Q: What does PBE0-D3(BJ)//ωB97X-D3(BJ) give for the gas-phase dissociative ionization e⁻ + CH2FCHF2 → CHF2 + CH2F⁺ + 2 e⁻ (parent molecule: 1,1,2-trifluoroethane)?
A: The minimum energy thermochemically required for the reaction at 0 K is 12.97 eV.

Task: estimate the CCSD(T)//ωB97X-D3(BJ) result for the gas-phase dissociative electron attachment e⁻ + HfCl(OMe)2 → HfCl(OMe) + OCH3⁻ (remark: not checked against measurements; the spin-orbit correction may lower a closed shell slightly too much).
Answer: minimum energy thermochemically required for the reaction at 0 K 3.45 eV